formula	symmetry	functional	result
K2CdNiCl6	R-3m	r2SCAN+U+rVV10	atomic volume 25 A^3/atom
Gd$_{3}$Sn$_{7}$	Cmmm, no. 65	r2SCAN	formation enthalpy -0.6 eV per atom
ordered Sr$_{0.75}$Ca$_{0.25}$I$_{0.5}$Br$_{1.5}$	C2/m, no. 12	r2SCAN+rVV10	convex hull distance ΔE$_{hull}$ 70 meV/atom; crystal binding energy relative to isolated atoms 3.87 eV per atom; density 3.73 g/cm³; ΔE$_{f}$ with SOC -2.210 eV per atom
CuGeSe$_{3}$	C2/m, no. 12	r2SCAN+rVV10	C46 7.1 GPa
BaAu$_{11}$Al	C2/m, no. 12	r2SCAN	formation enthalpy -0.3 eV per atom
B2 ZrPd	-	r2SCAN	PDOS(E$_{F}$) of zirconium 4d orbitals per eV per atom of Zr 1.49; PDOS(E$_{F}$) of palladium 4d orbitals per eV per atom of Pd 0.37
Ba4FeRh2O9	P321	r2SCAN+U	calculated E$_{g}$^dir 0.33 eV
Ba4LaRu3O12	C2/m	r2SCAN	mean Bader charge on barium atoms 1.62 e; mean Bader charge on lanthanum atoms 2.10 e; mean Bader charge on ruthenium atoms 1.84 e; mean Bader charge on oxygen atoms -1.18 e
HoNiGa$_{2}$	Cmcm, no. 63	r2SCAN	Ga 4p orbital occupancy per atom 2.3; occupied Ga 4p band center relative to the Fermi level -2.98 eV
Hf$_{2}$Ir$_{2}$Al	Immm, no. 71	r2SCAN	mean Hf Bader volume 13.8 Å³; mean Ir Bader volume 26.9 Å³; mean Al Bader volume 7.2 Å³
Y$_{3}$TaPd$_{12}$	P4/mmm, no. 123	r2SCAN	Y 4d orbital occupancy per atom 2.0; occupied Y 4d band center relative to the Fermi level -2.88 eV; Ta 5d orbital occupancy per atom 3.6; occupied Ta 5d band center relative to the Fermi level -3.55 eV; Pd 4d orbital occupancy per atom 9.3; occupied Pd 4d band center relative to the Fermi level -2.97 eV
Zr$_{3}$CoIr$_{2}$Al$_{3}$	P-62m, no. 189	r2SCAN	V$_{zz}$(Zr) 4.82 ×10²¹ V/m²; asymmetry parameter η of the Zr EFG tensor 0.28; magnitude of the Zr quadrupole coupling constant 20.5 MHz; highest Zr NQR frequency 6.06 MHz; V$_{zz}$(Co) 5.20 ×10²¹ V/m²; asymmetry parameter η of the Co EFG tensor 0.02
Cr$_{3}$N$_{2}$	I4/mmm, no. 139	r2SCAN	minimum Cr–N interatomic distance 1.96 Å
YAcFe$_{2}$O$_{6}$	Cm, no. 8	r2SCAN+U	magnitude of the spin contribution to the iron magnetic moment in the presence of SOC 3.91 Bohr magnetons
Sr3Ir2Zn4	C2/m	r2SCAN	electronic DOS at the Fermi energy 0.43 per eV per atom
Zr$_{2}$Pd$_{3}$Pt$_{4}$	C2/m, no. 12	r2SCAN	imaginary part of the interband dielectric function at 0.5 eV 50; imaginary part of the interband dielectric function at 0.75 eV 40; imaginary part of the interband dielectric function at 1 eV 44; imaginary part of the interband dielectric function at 1.25 eV 35; imaginary part of the interband dielectric function at 1.5 eV 33; imaginary part of the interband dielectric function at 2 eV 26
Cs$_{2}$CdZrS$_{4}$	Fddd, no. 70	r2SCAN+rVV10	magnitude of the S quadrupole coupling constant 11.8 MHz; highest S NQR frequency 5.94 MHz
Sr$_{2}$Rh$_{2}$Si	C2/c, no. 15	r2SCAN	mean Sr Bader volume 19.7 Å³; mean Rh Bader volume 27.4 Å³; mean Si Bader volume 18.9 Å³
Sr$_{3}$EuRhO$_{6}$	R-3c, no. 167	r2SCAN	convex hull distance ΔE$_{hull}$ 0.0 meV/atom; crystal binding energy relative to isolated atoms 5.38 eV per atom; density 6.42 g/cm³
Hf$_{2}$CoRu$_{5}$B$_{2}$	P4/mbm, no. 127	r2SCAN	atomic volume 13 A^3/atom
TiIr$_{3}$Al$_{2}$	P4/mmm, no. 123	r2SCAN	magnitude of the Al quadrupole coupling constant 0.960 MHz; highest Al NQR frequency 0.288 MHz
ordered CaMg$_{0.5}$Zn$_{0.5}$Bi$_{2}$	I-4m2, no. 119	r2SCAN+rVV10	electronic DOS at the Fermi energy 0.19 per eV per atom
Hf$_{8}$Si	I4/mmm, no. 139	r2SCAN	optical reflectivity R at 450 nm 48 %; optical reflectivity R at 550 nm 55 %; optical reflectivity R at 633 nm 59 %; optical reflectivity R at 650 nm 60 %
Mg$_{2}$PtCu	Fm-3m, no. 225	r2SCAN	L* 84; color coordinate a* 6; colour coordinate b* -4; C*$_{ab}$ 7